Computed values

| Compound | System | Functional | Length of the In–N bond to the leaving group [Å] | Modulus of the imaginary frequency ω_i [1/cm] |
|---|---|---|---|---|
| OH⁻ cleavage TS of the In-N bond of the InN cluster model In(OH)2(H2O)-NHIn(OH)2(H2O) in aqueous solution | 3 further explicit waters, etchant at 1 mol/L, hydrolysis; at this point: In-N breaks and H transfer | B3LYP-D4/C-PCM | 2.900 | 163 |